crystal, symmetry, method, lattice constant a [angstrom], cell parameter along the b axis [angstrom], lattice constant c [angstrom], D_calc [g cm⁻³], mean nearest-neighbor separation [angstrom], conventional-cell β [°]
RhIr2Te6, C2/m, r2SCAN, 20.04, 4.027, 5.410, 9.534, 2.641, 90.29